Within rev-vdW-DF2, the F_S defect in freestanding single-layer 2H-MoS2 at +2% biaxial strain (remark: a lower bound, as the guest's own compounds aren't counted; not checked against measurements) is found to have a neutral defect formation energy (Mo-rich, F from F2 gas) of -1.66 eV and a neutral defect formation energy (S-rich, F from F2 gas) of -0.34 eV.

A complex of substitutional P on the Ge site and interstitial O (P_Ge–O_i) in zinc-blende Si0.5Ge0.5 in F-43m (an ordered alloy, charge 0, spin 1/2, about Cs symmetry, nucleus: Si with 4 Ge at 2.40 to 2.41 Å, 5.98 Å from the atom with the most spin, mean of 2 alike) was studied in HSE06 (remark: this charge is never the stable one; probably depends on the cell's size; sensitive to the k-mesh; the isotropic part lacks core polarization), where its isotropic hyperfine constant a(²⁹Si) equals -29.1 MHz and its ²⁹Si anisotropic HFCC A_aniso (A∥ = A_iso + 2A_aniso) equals -1.17 MHz.

polar orthorhombic (Pca21) Hf0.5Zr0.5O2 with Mg on 6.25% of the cation sites and compensating vacancies on 3.12% of the O sites (epitaxial constraint: polar phase (111), biaxial strain -2%, orientation of lowest energy for this phase, 1 SQS, Hf15Zr15Mg2O62) was studied in r2SCAN+rVV10, where its average volume per cation equals 32.77 Å3 and its average biaxial film stress σ_f (compressive negative) equals -7.3 GPa.

Within r2SCAN+rVV10, a gain peak (mostly the Si-O stretch of O bonded to Al and Si) in the infrared difference spectrum (after less before, reacting groups only, field normal to the surface, 20 cm-1 line width) of the step Al-O-H* + HfCl4 → Al-O-HfCl3* + HCl (earlier: AlMe3 monomer binds at O-H and loses Me as CH4, then H2O replaces the grafted group's Me with OH, releasing CH4 (twice)) on (101)-oriented alpha-cristobalite SiO2 with 4.9 Q3 Si-OH surface sites per nm² (simulation cell of 1.6 nm²) (remark: not checked against measurements; the product may have lower forms) is found to have an IR intensity increase ΔI per cell, as one line of the same peak height of 77 km/mol.